Calculated properties

Crystal & Space group & Case & Theory & Result \\
\hline
zinc-blende CdSe & F-43m & +1% uniaxial strain along [110], other dimensions held & GGA-PBE & elastic strain energy 0.640 meV/atom; tension-positive uniaxial stress 0.680 GPa \\
MoN₂Ti & P6₃/mmc, no. 194 & +2% (0001) biaxial strain, out-of-plane dimension fixed & r2SCAN meta-GGA & calculated band gap 0.00 eV \\
2H-tungsten diselenide & - & - & GFN1-xTB (tight binding) & softest optical mode frequency at q = 0 (negative if unstable) 23.65 cm⁻¹ \\
Ge2Ga2O5 & P-3m1 & - & rev-vdW-DF2 & m_e* 0.97 m_0 \\
Al₂CaHfO₆ & P4/mmm, no. 123 & - & revPBE & calculated minimum direct band gap 2.871 eV \\
HfGeO4 & Cmmm & - & SevenNet-0 (machine-learned potential) & G_H 106.2 GPa; VRH-averaged elastic modulus E 271.9 GPa; ν_H 0.281; speed of sound (longitudinal, polycrystalline) 6.686 km s⁻¹; S-wave velocity of the polycrystalline material 3.693 km s⁻¹; elastic Debye temperature θ_D 547.5 K \\
NaLaTi₂O₆ (sodium lanthanum titanate) & I4̄2m, no. 121 & +2.4% isotropic strain within the (001) plane & MS2 & calculated minimum direct band gap 2.333 eV \\
Al₂B₂N₃P & Pm, no. 6 & - & PBE+D3(BJ) & directionally averaged hole effective mass (harmonic mean) 0.394 m_0 \\
B₅N₈Sc₃ & P3m1, no. 156 & - & r2SCAN meta-GGA & D(E) averaged from about 0.4 eV below to about 0.4 eV above E_F 0.252 states/eV per atom \\
ordered CdSe₀.₅Te₀.₅ & P3m1, no. 156 & - & HSE06 hybrid DFT & calculated band gap 1.04 eV \\
KO₁₂Sr₃V₄ & P2, no. 3 & - & PBE+U & length of lattice vector a 5.512 Å; b lattice parameter 7.837 Å; lattice parameter c 5.531 Å; angle between the a and c axes of the conventional cell 90.00 deg \\
Ag₃Zn & Cmmm, no. 65 & - & revPBE & incompressibility 79 GPa \\